Computed values

compound  symmetry  case  functional  remark  result
cubic MgO (magnesium oxide)  Fm-3m  (100) surface plane, against: CdTe  band alignment (HSE06, as a correction to r2SCAN+rVV10)  -  HSE06 conduction band offset relative to CdTe for the most stable surface 4.76 eV; VBO for holes coming from CdTe (HSE06, most stable face) 0.35 eV; lower of the HSE06 electron and hole injection barriers from CdTe 0.35 eV
orthorhombic TbFeO3 (terbium iron oxide)  Pnma  (100) surface plane  band alignment (HSE06, as a correction to r2SCAN+U+rVV10)  about 0.7 eV more on a face of like energy; 4f levels left out  HSE06 conduction band offset relative to CdTe for the most stable surface 0.93 eV